Computed values

PtNiAl2 (space group P4/mmm), (110) surface plane, slab thickness = 4.2 Å by SevenNet-l3i5 (machine-learned potential) → surface energy 1.28 J m⁻²